DFT results

## Cu₂O(100) model of the Cu native oxide, with 5.6 bridging OH sites per nm², tricarbonyl(trimethylenemethane)ruthenium adsorbed on a full inhibitor layer of ethanol (bound by EtOH + OH* → C2H5O* + H2O; 5.6 per nm²), less one molecule per cell,, 1.43 nm² cell, gas at 10 Pa
transition-state theory on HSE06-D3(BJ)//r2SCAN+rVV10 results
remark: not checked against measurements; with estimated vibrations
log10 of the equilibrium fractional coverage by the intact molecule at 250 °C, ignoring reactions: -7.9

## one Li atom on free-standing monolayer 1H-NbS2 with one S vacancy in the upper face, where it lands from below
rev-vdW-DF2 results
remark: the same calculation in r2SCAN+rVV10 missed its lab check
signed height from the midplane of the layer, positive above: -2.78 angstrom

## an extra Cu atom in amorphous Si4O5N2, charge +1, Fermi level at mid-gap, mean over cells' lowest sites
HSE06 on r2SCAN geometries results
remark: not checked against measurements; a learned potential made the glass
E_sol vs. isolated Cu atom: -2.07 eV

## gaseous Fe(CO), name: carbonyliron
B2GP-PLYP-D3(BJ)//ωB97X-D3(BJ) results
remark: not checked against measurements
first VDE of the corresponding monoanion: 0.80 eV

## surface-fluorinated wurtzite ZnO(101̄0), θ(F) = 11.9 nm⁻², reaction Zn* + 2 F* + Al(CH3)3(g) → Zn vacancy + ZnF(CH3)(g) + AlF(CH3)2(g) at a top Zn atom (originally bonded to 4 F and 1 O), 1.34 nm² cell
r2SCAN+rVV10 results
remark: this method missed its lab check on which materials etch; the surface is metastable, as it has a lower form
total reaction energy per atom removed: 1.21 eV

## intermetallic Al₃Sc (space group #221), substitutional Nb on the Al site at a superlattice intrinsic stacking fault on the (111) plane, with a shift of 1/3[-1-12]
RPBE on r2SCAN geometries results
remark: not checked against measurements
segregation energy at the site closest to the fault plane (negative = bound): -0.157 eV
minimum segregation energy among sites near the fault, negative if attractive: -0.146 eV

## AlN(0001), with NH2 on three in four of the top Al atoms and NH3 on the rest, carrying the product of N-H* + MoOCl4 → N-MoOCl3* + HCl, reaction MoOCl3* + H2 → MoHCl3(OH)*, 1.00 nm² cell, gas at 10 Pa
transition-state theory on optB88-vdW//r2SCAN+rVV10 results
remark: not checked against measurements; the polar slab has an unscreened field; the precursor's own reaction is doubtful; the reference surface relaxed to a lower form; with estimated vibrations
log10[k(250 °C)/s⁻¹] for the adsorbed precursor state reacting: -9.4

## aqueous cleavage of the Si-F bond of Si(OSiH3)2(OH)-F (a cluster model of fluorinated SiO2) by OH⁻, 3 further explicit waters, etchant at 1 mol/L, associative path
PBE0-D3(BJ)/SMD//B3LYP-D4 results
remark: this method missed its lab check; the change with temperature is unreliable
log10(k_Eyring/s⁻¹) per bond at 80 °C with 1 mol/L etchant: 3.0

## the gas-phase dissociative ionization e⁻ + RuMeCl → RuCl + CH3⁺ + 2 e⁻
ωB97M-V//ωB97X-D3(BJ) results
remark: not checked against measurements; unsure, as CCSD(T) disagrees; a ground state's spin is unsure
E_th (thermochemical, 0 K): 11.79 eV

## gaseous Nb(SH)2⁻, quintet, anion of: bis(sulfanyl)niobium
PBE0-D3(BJ)//ωB97X-D3(BJ) results
remark: a ground state's spin is unsure
ΔE_elec(triplet − quintet): 0.38 eV

## amorphous InGaZnO4 (cooled at 3 K/ps), O atom (neighbours Ga at 1.81 Å (which has 4 O), Zn at 1.89 Å (3 O), Zn at 1.97 Å (4 O); 2.97 Å from the defect) at an O vacancy holding one H (charge +1; as H on metal; the missing O was bonded to 2 Ga and 2 Zn; nearest metals Zn at 1.6 Å, Zn at 2.2 Å, Ga at 2.3 Å, Ga at 2.6 Å and Ga at 3.5 Å)
r2SCAN results
remark: such values missed their lab check; a learned potential made the glass
¹⁷O C_Q: 4.86 MHz
quadrupole asymmetry parameter η: 0.30

## α-quartz SiO₂, B–Ge complex (BSi–GeSi), charge +1, spin 1, about C1 symmetry, nucleus: O with 1 B at 1.43 Å and 1 Ge at 1.79 Å, 2.49 Å from the atom with the most spin
PBEsol on HSE06 geometries results
remark: HSE06, which gave the structure, may spread the hole too far
¹⁷O isotropic hyperfine coupling constant: -17.1 MHz
¹⁷O anisotropic hfi parameter (A∥ − a)/2: -27.2 MHz
nuclear quadrupole coupling constant of ¹⁷O: 6.11 MHz
Voronoi spin population of the atom: 0.380 electrons

## β-Si₃N₄(0001) with surface group densities of 6.0 nm⁻² (OH) and 6.0 nm⁻² (NH), reaction O-H* + HfCp(NMe2)3 → O-Hf(C5H5)(NMe2)2* + HNMe2 (HfCp(NMe2)3 = (cyclopentadienyl)tris(dimethylamido)hafnium), 1.50 nm² cell, gas at 10 Pa
transition-state theory on HSE06-D3(BJ)//r2SCAN+rVV10 results
remark: r2SCAN+rVV10 missed its lab check on sticking probabilities; an upper limit; no saddle was found; the slab has a lower form
log10 of the reactive uptake coefficient at 250 °C: 0.0

## the gas-phase dissociative ionization e⁻ + BH2(NH3) → BH(NH3)⁺ + H + 2 e⁻
r2SCAN-D4//ωB97X-D3(BJ) results
remark: not checked against measurements
E_th (thermochemical, 0 K): 10.36 eV

## Sc,Ta-codoped polar orthorhombic HfO₂ (Pca2₁) with 6.25% Sc and 6.25% Ta on the cation sites, stress-free, one quasi-random Hf28Sc2Ta2O64 cell, single domain, axis 1 the long one and 3 along the polarization as counted from fluorite
r2SCAN results
remark: not checked against measurements
piezoelectric stress constant e33: -1.27 C m⁻²
piezoelectric stress constant e31: -1.99 C m⁻²
piezoelectric stress constant e32: -1.49 C m⁻²
piezoelectric stress constant e15: -0.33 C m⁻²
piezoelectric stress constant e24: 0.64 C m⁻²

## S diffusion along the coincidence interface of Cu(111) with β-Si3N4(0001), matched at 9:1 surface cells, rotated by 0°, Si3N4 strained by -0.3% and -0.3%
r2SCAN results
remark: this method missed its lab check; an idealized interface; may depend on the cell's width
sulfur interstitial or interstitialcy migration barrier in the [1̄01] direction: 1.24 eV
sulfur interstitial or interstitialcy migration barrier in the [12̄1] direction: 1.24 eV